DFT results

Compound  Space group  Case  Theory  Remark  Result
Ti5NiMg3N9  C2/m, No. 12  -  DFT (r2SCAN)  -  heat of formation -1.4 eV atom⁻¹
RuErSr2O6 double perovskite  -  -  hybrid DFT (HSE06)  4f levels left out  calculated bandgap 2.4 eV
NiAs-type chromium monotelluride (10-10) surface  -  -  DFT (r2SCAN)  -  vacuum work function 4.7 eV
Co2Sb2Se5  P2_1/m, No. 11  -  r²SCAN+rVV10  -  net magnetization 0.0 μ_B/atom
InRbGeCl6  P2_1, No. 4  -  DFT (r2SCAN)  -  heat of formation -1.4 eV atom⁻¹
ordered Hg0.5Cd0.5S  I-42d, No. 122  -  evGW0 from r²SCAN  -  evGW0 direct band gap 1.37 eV
CrFeMnLaN4  P1, No. 1  -  DFT (r2SCAN)  -  mean atomic volume 12 Å³/atom
V2BaO2F8  P622, No. 177  spin-unpolarized  hybrid DFT (HSE06)  -  calculated bandgap 5.6 eV